Computed values

formula	space group	theory	result
cubic Al$_{20}$CeV$_{2}$	Fd$\bar{3}$m, No. 227	r²SCAN	shear modulus 72.5 GPa; Young's modulus 176 GPa; Poisson ratio 0.21; density 3.46 g/cm³; hydrostatic bulk modulus 102 GPa; universal anisotropy index 0.06
ScMoO4	Pbcn	r2SCAN+U	mean Bader charge (Sc) 2.15 e; mean Bader charge (Mo) 2.69 e; mean Bader charge (O) -1.21 e
monoclinic MnO$_{5}$Zn$_{4}$	Cm, No. 8	r2SCAN+U	electron density of states mass 0.22 m_e; effective density of conduction states at 300 K 2.6e+18 per cm³; distance to the next conduction band of its spin 1.66 eV; hole mass 5.0 m_e; hole density of states mass 6.5 m_e; effective density of valence states at 300 K 4.2e+20 per cm³
In2P2S6	Pc	r2SCAN+rVV10	energy above hull 135 meV/atom; cohesive energy 3.49 eV/atom; density 3.36 g/cm³